| Formula | Space group | Functional | Result |
|---|---|---|---|
| Nb$_3$RhS$_6$ | #182 | DFT-LDA | mean atomic volume 16 Å³/atom |
| F$_5$NbOV | #107 | r2SCAN+U | mean atomic volume 16 Å³/atom |
| Cu$_2$MgS$_2$ | #164 | HSEsol | mean atomic volume 15 Å³/atom |
| MnNb | #221 | DFT (r2SCAN) | K$_0$ 233 GPa |